| crystal | space group | system | experimental value | theory | result |
|---|---|---|---|---|---|
| AlB$_4$N$_4$P | #160 | (0001) plane strained biaxially by +0.75% | - | DFT-PBE | lattice parameter along the a axis 2.842 Å; unit-cell parameter c 34.83 Å; D$_{calc}$ 3.215 g/cm3; mean nearest-neighbour (NN) spacing 1.635 Å; minimum first-shell distance around P 1.832 Å; maximum first-shell P–neighbour separation r$_{max}$ 1.967 Å |
| Ti$_5$V$_3$Si$_8$ | #65 | ε_[001] = +1%, uniaxial | - | DFT-r2SCAN | lattice parameter along the a axis 8.407 Å; lattice constant b 14.91 Å; unit-cell parameter c 3.532 Å; D$_{calc}$ 4.626 g/cm3; mean nearest-neighbour (NN) spacing 2.545 Å; minimum first-shell distance around Si 2.517 Å |
| rutile CoF$_2$ | - | - | a = 4.669, c = 3.196 Å (rutile), density 4.46 g/cm³ (tetragonal) | DFT-r2SCAN | lattice parameter along the a axis 4.658 Å; unit-cell parameter c 3.186 Å; D$_{calc}$ 4.657 g/cm3; mean nearest-neighbour (NN) spacing 2.001 Å; minimum first-shell distance around Co 2.001 Å; maximum first-shell Co–neighbour separation r$_{max}$ 2.052 Å |
| TiMoS$_2$Se$_2$ | #156 | - | - | PBE+D3(BJ) | lattice parameter along the a axis 3.287 Å; unit-cell parameter c 24.35 Å; D$_{calc}$ 5.331 g/cm3; mean nearest-neighbour (NN) spacing 2.464 Å; minimum first-shell distance around S 2.393 Å; maximum first-shell S–neighbour separation r$_{max}$ 2.425 Å |
| CoNi$_7$Si$_4$ | #164 | at 15 gigapascals | - | DFT-PBE | lattice parameter along the a axis 3.831 Å; unit-cell parameter c 9.712 Å; D$_{calc}$ 7.829 g/cm3; mean nearest-neighbour (NN) spacing 2.286 Å; minimum first-shell distance around Co 2.431 Å; maximum first-shell Co–neighbour separation r$_{max}$ 2.555 Å |
| VB$_2$O$_4$F | #145 | - | - | PBE+U | lattice parameter along the a axis 6.154 Å; unit-cell parameter c 6.361 Å |
| TmCr$_6$Sn$_6$ | #65 | - | - | DFT-PBE | lattice parameter along the a axis 5.673 Å; lattice constant b 9.386 Å; unit-cell parameter c 9.119 Å |
| HfZr2GeO8 | P-42m | at 7.5 GPa | - | DFT-PBEsol | lattice parameter along the a axis 4.988 Å; unit-cell parameter c 4.981 Å; D$_{calc}$ 7.525 g/cm3; mean nearest-neighbour (NN) spacing 1.939 Å; mean distance between the germanium site and the 4 closest atoms 1.782 Å |
| Zn2SSe | P63mc | +1% biaxial strain in the (0001) plane | - | DFT-PBE | lattice parameter along the a axis 3.989 Å; unit-cell parameter c 12.87 Å; D$_{calc}$ 4.527 g/cm3; mean nearest-neighbour (NN) spacing 2.397 Å; minimum first-shell distance around S 2.356 Å; maximum first-shell S–neighbour separation r$_{max}$ 2.412 Å |
| Nb2W2S5Se3 | P3m1 | - | - | PBE+D3(BJ) | lattice parameter along the a axis 3.268 Å; unit-cell parameter c 24.54 Å; D$_{calc}$ 6.954 g/cm3; mean nearest-neighbour (NN) spacing 2.467 Å |
| GaAlAsSb | #25 | - | - | DFT-PBE | lattice parameter along the a axis 4.232 Å; lattice constant b 4.241 Å; unit-cell parameter c 5.972 Å; D$_{calc}$ 4.545 g/cm3; mean nearest-neighbour (NN) spacing 2.560 Å; minimum first-shell distance around Al 2.521 Å |
| ZnTe | F-43m | - | a = 6.082 Å (zincblende, 298 K), density 5.641 g/cm³ (sphalerite type, 298 K, X-ray diffraction) | DFT-PBE | lattice parameter along the a axis 6.180 Å; D$_{calc}$ 5.429 g/cm3; mean nearest-neighbour (NN) spacing 2.676 Å; minimum first-shell distance around Zn 2.676 Å; maximum first-shell Zn–neighbour separation r$_{max}$ 2.676 Å |
| ferroelectric LiNbO$_3$ | - | (0001) plane strained biaxially by +1.5% | unstrained LiNbO3 (R3c): a = 5.148, c = 13.863 Å (297 K), density 4.644 g/cm³ (single crystal, congruent composition) | DFT (LDA) | lattice parameter along the a axis 5.148 Å; unit-cell parameter c 13.56 Å; D$_{calc}$ 4.732 g/cm3; mean nearest-neighbour (NN) spacing 1.920 Å; minimum first-shell distance around Li 2.049 Å; maximum first-shell Li–neighbour separation r$_{max}$ 2.235 Å |
| HfZr$_2$TiO$_8$ | #25 | at 6 gigapascals | - | DFT-PBEsol | lattice parameter along the a axis 3.518 Å; lattice constant b 4.955 Å; unit-cell parameter c 6.981 Å; D$_{calc}$ 7.324 g/cm3; mean nearest-neighbour (NN) spacing 2.114 Å; minimum first-shell distance around O 2.074 Å |
| Cd4S2SeTe | Cm | - | - | DFT-r2SCAN | lattice parameter along the a axis 15.96 Å; lattice constant b 4.336 Å; unit-cell parameter c 7.468 Å; D$_{calc}$ 5.232 g/cm3; mean nearest-neighbour (NN) spacing 2.607 Å; lattice angle β of the conventional cell 117.7 degrees |
| HfGeSiO$_6$ | #3 | - | - | DFT-PBE | lattice parameter along the a axis 5.359 Å; lattice constant b 6.138 Å; unit-cell parameter c 5.651 Å; D$_{calc}$ 3.771 g/cm3; mean nearest-neighbour (NN) spacing 1.705 Å; lattice angle β of the conventional cell 117.3 degrees |
| greenockite (CdS) | - | (11$\bar{2}$0) plane strained biaxially by +2.4% | unstrained CdS (P63mc): a = 5.83 Å; unstrained CdS (greenockite, hexagonal, P63mc): density 4.82 g/cm³ | DFT-PBEsol | lattice parameter along the a axis 4.179 Å; unit-cell parameter c 6.882 Å; D$_{calc}$ 4.731 g/cm3; mean nearest-neighbour (NN) spacing 2.540 Å; minimum first-shell distance around Cd 2.540 Å; maximum first-shell Cd–neighbour separation r$_{max}$ 2.555 Å |
| AlGa$_3$N$_4$ | #156 | ε_[11$\bar{2}$0] = -2.25%, uniaxial | - | DFT-PBEsol | lattice parameter along the a axis 3.164 Å; unit-cell parameter c 10.32 Å; D$_{calc}$ 5.505 g/cm3; mean nearest-neighbour (NN) spacing 1.916 Å; minimum first-shell distance around Ga 1.926 Å; maximum first-shell Ga–neighbour separation r$_{max}$ 1.957 Å |
| InAl$_2$P$_3$ | #156 | at 4 gigapascals | - | DFT-PBE | lattice parameter along the a axis 3.930 Å; unit-cell parameter c 9.653 Å; D$_{calc}$ 3.366 g/cm3; mean nearest-neighbour (NN) spacing 2.370 Å; minimum first-shell distance around Al 2.330 Å; maximum first-shell Al–neighbour separation r$_{max}$ 2.383 Å |
| Sc2InGa2N5 | Immm | at 6 GPa | - | DFT-PBEsol | lattice parameter along the a axis 3.112 Å; lattice constant b 4.429 Å; unit-cell parameter c 15.36 Å; D$_{calc}$ 6.501 g/cm3; mean nearest-neighbour (NN) spacing 2.142 Å; mean distance between the gallium site and the 6 closest atoms 2.183 Å |
| PdAu | #166 | (0001) plane strained biaxially by +0.5% | - | DFT-PBEsol | lattice parameter along the a axis 2.832 Å; unit-cell parameter c 13.66 Å; D$_{calc}$ 15.94 g/cm3; mean nearest-neighbour (NN) spacing 2.802 Å; minimum first-shell distance around Au 2.802 Å; maximum first-shell Au–neighbour separation r$_{max}$ 2.832 Å |
| BiSb$_3$Se$_2$Te$_4$ | - | nanosheet, +1% uniaxial strain along the shortest lattice vector | - | DFT-PBEsol | lattice parameter along the a axis 4.225 Å; lattice constant b 7.240 Å; mean nearest-neighbour (NN) spacing 2.971 Å; thickness d from the bottommost to the topmost atom 7.063 Å; minimum first-shell distance around Te 2.937 Å; maximum first-shell Te–neighbour separation r$_{max}$ 3.040 Å |
| SrMgHfTiO$_6$ | #25 | - | - | DFT-PBEsol | lattice parameter along the a axis 5.560 Å; lattice constant b 5.612 Å; unit-cell parameter c 4.160 Å; D$_{calc}$ 5.555 g/cm3; mean nearest-neighbour (NN) spacing 1.994 Å |
| 2H-WSe$_2$ | #194 | (0001) plane strained biaxially by +3% | unstrained WSe2 (2H, P63/mmc): a = 3.282, c = 12.937 Å; unstrained WSe2 (P63/mmc): density 9.2 g/cm³ | PBE+D3(BJ) | lattice parameter along the a axis 3.379 Å; unit-cell parameter c 12.65 Å; D$_{calc}$ 9.076 g/cm3; mean nearest-neighbour (NN) spacing 2.555 Å; minimum first-shell distance around Se 2.555 Å; maximum first-shell Se–neighbour separation r$_{max}$ 2.555 Å |